Simulation summary

PET-OMat-S (machine-learned potential) gives Ge2Si5C5 in Cm a formation energy from the elements of 0.5 eV atom⁻¹.